Simulation summary

Compound & Symmetry & System & Method & Remark & Electron band mass [mₑ] \\
\hline
InGa$_{2}$AlAs$_{4}$ & Pm & - & PBE+D3 & - & 0.03 \\
MgZn5O6 & R3 & +2% biaxial strain in the (0001) plane & DFT (PBE) & - & 0.18 \\
Zn$_{8}$SSe$_{4}$Te$_{3}$ & P3m1 & - & DFT-LDA & doubtful: the gap is so narrow that the bands may be inverted & 0.07 \\
cubic perovskite lanthanum aluminium oxide & - & +1.6% (001) biaxial strain & DFT (PBE) & - & 0.56 \\
barium monoferrite (BaFe$_{2}$S$_{4}$) & - & (001) biaxial strain, ε$_{∥}$ = +2.4%, ε$_{⊥}$ = 0 & DFT (PBE) & - & 4.90 \\
rock-salt LiCl & Fm-3m & +2% biaxial strain in the (001) plane, other dimensions held & DFT (PBE) & - & 0.46 \\
GeSnS$_{2}$Se$_{2}$ & - & nanosheet, +2.4% uniaxial strain along the shortest lattice vector, other dimensions fixed & DFT (r2SCAN) & - & 0.36 \\
InGaS$_{2}$Te & Imm2 & - & DFT (r2SCAN) & - & 0.25 \\
Ga2AlAs3 & P3m1 & - & DFT (PBE) & - & 0.04 \\
PbCaZr$_{2}$O$_{6}$ & P4/mmm & - & DFT (r2SCAN) & - & 0.65 \\
HfTiSi$_{2}$O$_{8}$ & Immm & - & PBEsol+U & - & 0.76 \\
Pb$_{2}$Cd$_{3}$S$_{4}$Se & Imm2 & - & DFT (PBE) & doubtful & 0.33 \\
ScGe2SbTe5 & P3m1 & - & rev-vdW-DF2 & doubtful & 0.26 \\
Sn3GeO8 & C2/m & - & DFT-LDA & - & 0.16 \\
InGaAlP$_{3}$ & P3m1 & keeping the InGaAlAs$_{3}$ lattice & DFT (PBEsol) & - & 0.07 \\
MoCl6 & Im-3m & - & DFT (r2SCAN) & - & 2.42 \\
LiBSiSe4 & I-4 & - & DFT-LDA & doubtful & 0.65 \\
GeSi5C6 & P3m1 & on the lattice of SnSi5C6 & GLLB-SC & - & 0.50 \\
Sn4Ge2HfSiO16 & Fmmm & +1.2% shear strain between [001] and [010] & DFT (PBE) & - & 0.22 \\
Ca$_{2}$SbH & P$\bar{6}$m2 & under 6 GPa & LAK & - & 1.12 \\
ZrMoO$_{5}$ & I4mm & - & LAK & doubtful & 0.49 \\
Cu$_{2}$InAlSe$_{4}$ & P$\bar{3}$m1 & +2.25% [11$\bar{2}$0] uniaxial strain, lateral dimensions fixed & GLLB-SC & - & 0.15 \\
BaPbOS & R3m & -1% uniaxial strain along [0001] & RPBE & - & 0.30 \\
Ge3Si3N8 & C2 & - & DFT (PBE) & - & 0.34 \\